* Cs2AcLaS4 (P2/m, no. 10): rev-vdW-DF2 ΔHf -2.04 eV per atom
* Y2Ga (I4/mcm, no. 140): MACE-MPA-0 (machine-learned potential) ΔHf -0.46 eV per atom